First-principles data

| Crystal | System | Theory | Remark | Isotropic ⁹¹Zr hyperfine coupling a [MHz] |
|---|---|---|---|---|
| m-ZrO<sub>2</sub> | defect pair of interstitial F and Ga incorporated on the Zr sublattice, charge -1, spin 1/2, about C1 symmetry, nucleus: Zr with 8 O at 2.05 to 2.36 Å, 2.22 Å from the atom with the most spin | HSE06 | this charge is never the stable one; the isotropic part is numerically unsure by about 3 MHz; the isotropic part lacks core polarization | 14.0 |